| Crystal | System | Functional | Remark | Core-level O 1s binding-energy shift (relative to the same atom without the defect) [eV] |
|---|---|---|---|---|
| monoclinic HfO2(001) film with Ti3AlC(001) top and bottom electrodes | O atom (bonded to 1 Ti at 1.99 Å and 2 Hf at 2.00 to 2.21 Å; 3.2 Å from the defect's centre; 1.9 Å into the monoclinic HfO2(001) from the electrode's outer plane) at C on O's site (1.5 Å outside the electrode's outer plane) in a stack | r2SCAN ΔSCF | atoms' shifts narrowly missed their lab check; one small model of the interface; atoms move off their sites; the stack's own moments are left out | -0.32 |